{"compound": "SiH2(NEt2)2 adsorbed on Si(100)-(2×1), with one Cl on each dimer atom", "system": "coverage 0.42 per nm², intact", "method": "r²SCAN+rVV10", "remark": "not checked against measurements", "adsorption energy (negative if bound) [eV]": -0.51}
{"compound": "HNEt2 adsorbed on α-cristobalite SiO2(101) with 2.4 OSiMe3 and 2.4 OH per nm²", "system": "coverage 0.61 per nm², intact", "method": "rev-vdW-DF2//r²SCAN+rVV10", "remark": "not checked against measurements; distant slab atoms move, so it may depend on the cell's size; one of several forms of this termination", "adsorption energy (negative if bound) [eV]": -0.77}
{"compound": "NiCp2 adsorbed on hydroxylated monoclinic HfO2(-111), with 2.3 terminal OH and 2.3 bridging OH per nm²", "system": "coverage 0.76 per nm², intact", "method": "r²SCAN+rVV10", "remark": "not checked against measurements", "adsorption energy (negative if bound) [eV]": -0.92}
{"compound": "AlMe2Cl adsorbed on fluorinated α-Al2O3(0001), with 5.1 terminal F and 5.1 bridging F per nm²", "system": "undissociated, 0.73 molecules/nm²", "method": "HSE06-D3//r²SCAN+rVV10", "remark": "not checked against measurements; counts from the monomer, though the vapour can be largely dimers", "adsorption energy (negative if bound) [eV]": -1.79}